| Crystal | Symmetry | System | Functional | Valence band maximum below the vacuum level [eV] |
|---|---|---|---|---|
| ScY2LaO6 | No. 8 | (010) face, 7.4 Å thick film | DFT (PBEsol) | 4.48 |